rev-vdW-DF2 run on bare Cu(111), ordered monolayer of the phosphonic acid C18H39O3P (R-PO(OH)2 → RPO3H* + ½ H2, R = octadecyl) (remark: not checked against measurements; a small difference, which magnifies errors) finished: reaction energy per added molecule (on going from 3.64 to 4.55 per nm², negative if favourable) = -2.7 eV, reaction energy per added molecule (on going from 4.55 to 5.21 per nm², negative if favourable) = -2.9 eV
optB88-vdW on rev-vdW-DF2 geometries run on α-quartz SiO2(0001) with 9.7 geminal silanols per nm², ordered monolayer of the aminosilane C16H21NSi (O-H* + R-SiMe2(NMe2) → O-SiMe2R* + HNMe2, R = biphenyl-4-yl) (remark: not checked against measurements; a small difference, which magnifies errors; at one density or more, includes a rearrangement of the surface) finished: reaction energy per added molecule (on going from 1.95 to 2.44 per nm², negative if favourable) = -0.6 eV, reaction energy per added molecule (on going from 2.44 to 3.25 per nm², negative if favourable) = 0.8 eV
r2SCAN+rVV10 on rev-vdW-DF2 geometries run on pristine (0001) face of the α polymorph of Al2O3, ordered monolayer of the phosphonic acid C12H24F3O3P (R-PO(OH)2 → RPO3H* + H*, R = 12,12,12-trifluorododecyl, H* on a surface anion) (remark: not checked against measurements; a small difference, which magnifies errors; at one density or more, includes a rearrangement of the surface; at one density or more, protons moved, so the layer isn't quite the equation's product) finished: reaction energy per added molecule (on going from 3.41 to 3.83 per nm², negative if favourable) = -3.4 eV
r2SCAN+rVV10 on rev-vdW-DF2 geometries run on TiO2 (anatase, (101) surface, no adsorbates), ordered monolayer of the thiol C18H38S (R-SH → RS* + H*, R = octadecyl, H* on a surface anion) (remark: not checked against measurements; a small difference, which magnifies errors; at one density or more, protons moved, so the layer isn't quite the equation's product) finished: reaction energy per added molecule (on going from 2.58 to 3.45 per nm², negative if favourable) = -2.1 eV
optB88-vdW on rev-vdW-DF2 geometries run on (-111) face of bare monoclinic HfO2, ordered monolayer of the phosphonic acid C11H26NO3P (R-PO(OH)2 → RPO3H* + H*, R = 11-aminoundecyl, H* on a surface anion) (remark: not checked against measurements; a small difference, which magnifies errors; at one density or more, a proton has passed between the heads, so the equation gives their average form; at one density or more, protons moved, so the layer isn't quite the equation's product) finished: reaction energy per added molecule (on going from 2.29 to 4.58 per nm², negative if favourable) = -3.3 eV
r2SCAN+rVV10 run on clean tungsten (110) surface, inhibitor layer of methanethiol (bound by MeSH → CH3S* + ½ H2), 1.48 nm² surface unit cell (remark: this method missed its lab check on layers' densities and losses; its electronic state is in doubt) finished: reaction energy per added molecule (from 4.7 to 6.1 per nm²) = -1.93 eV, reaction energy per added molecule (from 6.1 to 6.7 per nm²) = -1.30 eV, reaction energy per added molecule (from 6.7 to 7.4 per nm²) = -1.37 eV, reaction energy per added molecule (from 7.4 to 8.1 per nm²) = -0.76 eV, reaction energy per added molecule (from 8.1 to 8.8 per nm²) = -0.11 eV
optB88-vdW on rev-vdW-DF2 geometries run on bare Ru(0001) substrate, ordered monolayer of the phosphonic acid C12H24F3O3P (R-PO(OH)2 → RPO3H* + ½ H2, R = 12,12,12-trifluorododecyl) (remark: not checked against measurements; a small difference, which magnifies errors) finished: reaction energy per added molecule (on going from 3.17 to 3.97 per nm², negative if favourable) = -4.0 eV, reaction energy per added molecule (on going from 3.97 to 4.54 per nm², negative if favourable) = -3.5 eV
BEEF-vdW on rev-vdW-DF2 geometries run on bare Mo(110) substrate, ordered monolayer of the carboxylic acid C3H6O2 (R-COOH → RCOO* + ½ H2, R = ethyl) (remark: not checked against measurements; a small difference, which magnifies errors; at one density or more, a carboxylate has bent over, and binds through its carbon too) finished: reaction energy per added molecule (on going from 3.58 to 4.09 per nm², negative if favourable) = -1.7 eV, reaction energy per added molecule (on going from 4.09 to 4.77 per nm², negative if favourable) = -1.4 eV
optB88-vdW on rev-vdW-DF2 geometries run on bare (111)-oriented Cu2O surface, ordered monolayer of the thiol C6HF5S (R-SH → RS* + H*, R = pentafluorophenyl, H* on a surface anion) (remark: not checked against measurements; a non-stoichiometric surface may be more stable; a small difference, which magnifies errors; at one density or more, the molecules pull a cation off the surface, and may etch it; at one density or more, includes a rearrangement of the surface) finished: reaction energy per added molecule (on going from 2.15 to 3.23 per nm², negative if favourable) = -2.3 eV
rev-vdW-DF2 run on (-111) face of bare monoclinic ZrO2, ordered monolayer of the phosphonic acid C2H7O3P (R-PO(OH)2 → RPO3H* + H*, R = ethyl, H* on a surface anion) (remark: not checked against measurements; a small difference, which magnifies errors; at one density or more, a proton has passed between the heads, so the equation gives their average form; at one density or more, protons moved, so the layer isn't quite the equation's product) finished: reaction energy per added molecule (on going from 2.25 to 4.51 per nm², negative if favourable) = -2.0 eV
optB88-vdW on rev-vdW-DF2 geometries run on bare rutile SnO2(110), ordered monolayer of the thiol C4H10S (R-SH → RS* + H*, R = butyl, H* on a surface anion) (remark: not checked against measurements; sensitive to the slab's thickness; a small difference, which magnifies errors) finished: reaction energy per added molecule (on going from 2.33 to 3.11 per nm², negative if favourable) = -1.7 eV
optB88-vdW//r2SCAN+rVV10 run on amorphous WO3 with an OH density of 4.1 nm⁻², as a model of native W oxide, inhibitor layer of pyridine (bound by pyridine + H* → C5H6N*), 1.46 nm² surface unit cell (remark: r2SCAN+rVV10 missed its lab check on layers' densities and losses; one patch of a glass that a learned potential made; this layer may not form) finished: reaction energy per added molecule (from 0 to 0.7 per nm²) = -1.51 eV